Calculated properties

compound  space group  system  method  remark  result
orthorhombic perovskite YScO3  -  Fe_Sc defect, 25% Fe  PBEsol+SOC  doubtful: the run may have ended in a false, metastable or unconverged electronic or spin state  cell spin magnetic moment 1.001 Bohr magnetons; maximum spin magnetic moment on a single atom 0.994 Bohr magnetons; maximum absolute site-resolved orbital moment m_orb 0.114 Bohr magnetons
ScAl2CNO  #166  Ti_Sc defect (next to 6 C), 1 in 6  DFT (PBEsol)  doubtful  cell spin magnetic moment 0.353 Bohr magnetons; maximum spin magnetic moment on a single atom 0.113 Bohr magnetons
KSrBrI2  #63  S_Br defect, 16.7% S  DFT (PBEsol)  -  cell spin magnetic moment 1 Bohr magnetons; maximum spin magnetic moment on a single atom 0.698 Bohr magnetons
WMoSTe3  #8  Sb_Te defect (site 1 of 3), 1 in 12  DFT (r2SCAN)  doubtful: the moment doesn't fit the electron count, so bands are partly filled on this k-mesh  cell spin magnetic moment 0.566 Bohr magnetons; maximum spin magnetic moment on a single atom 0.107 Bohr magnetons